We ran r²SCAN on HSE06 geometries on a nearest-neighbor V_O–V_O pair in monoclinic ZrO2 (P2_1/c) (charge -1, spin 1/2, on the O site with 4 Zr at a mean 2.21 Å and the O site with 4 Zr at a mean 2.21 Å, about Ci symmetry, nucleus: Zr with 5 O at 2.06 to 2.26 Å, with the most spin, mean of 2 alike) and found that its integrated spin magnetization in the atom's Voronoi volume is 0.281 electrons.
We ran r²SCAN on r²SCAN+rVV10 geometries on a Ga atom (in Cl3GaHHfO2; bonded to 2 O, and to 2 O of the surface) of the adsorbed product of the step Ga-O-H* + HfCl4 → Ga-O-HfCl3* + HCl (earlier: GaMe3 binds at O-H and loses Me as CH4, then H2O replaces the grafted group's Me with OH, releasing CH4 (twice)) on α-cristobalite SiO2(101) with 4.9 single silanols per nm² (coverage 0.61 per nm²) (remark: the product may have lower forms) and found that its ground-state Bader charge of Ga is 1.95 e, its final-state Bader charge of Ga, including the core-hole charge is 2.37 e and its adsorbate's uptake of Bader electrons in response to core ionisation (overstates the charge transfer) is 0.26.
We ran DD-r²SCAN on Pd on Si's site in diamond cubic Si (Fd-3m) (net spin 0 μB at charge 0 and 1 μB at charge -1) (remark: the spin is unsure; the carrier changes its orbital on the way; from an extrapolated curve; such barriers missed their lab check, and real ones can be far lower) and found that its classical thermal barrier for electron capture from the 1D configuration-coordinate model, starting charge state 0 is 0.05 eV.
When the B_O defect in corundum-type Ga2O3 is calculated with DD-RSH-CAM (remark: a further charge may be stable), the most positive thermodynamically stable charge state is 5 e and the lowest thermodynamically stable charge state is -2 e.